Calculated properties

In$_{2}$RhY$_{5}$ (space group No. 55) / r²SCAN / ε$_{1}$ at 633 nm -3.7 / dielectric loss factor ε″ at 633 nm wavelength 17
C40 tantalum disilicide / r²SCAN / ε$_{1}$ at 633 nm 20 / dielectric loss factor ε″ at 633 nm wavelength 15
C$_{4}$NbTaTi$_{2}$ (space group No. 10) / r²SCAN / ε$_{1}$ at 633 nm 4.5 / dielectric loss factor ε″ at 633 nm wavelength 7.8
Ga$_{3}$Pt$_{12}$Sn (space group No. 123) / r²SCAN / ε$_{1}$ at 633 nm 9.1 / dielectric loss factor ε″ at 633 nm wavelength 49
CS$_{5}$Y$_{6}$ (space group No. 12) / r²SCAN / ε$_{1}$ at 633 nm -2.5 / dielectric loss factor ε″ at 633 nm wavelength 1.9
BeLa$_{2}$NSi (space group No. 11) / r²SCAN / ε$_{1}$ at 633 nm 4.9 / dielectric loss factor ε″ at 633 nm wavelength 11
Ba2RuIrSi2 (space group P-4m2) / r²SCAN+rVV10 / ε$_{1}$ at 633 nm 2.0 / dielectric loss factor ε″ at 633 nm wavelength 8.3
CFeY (space group No. 74) / r²SCAN / ε$_{1}$ at 633 nm 2.5 / dielectric loss factor ε″ at 633 nm wavelength 13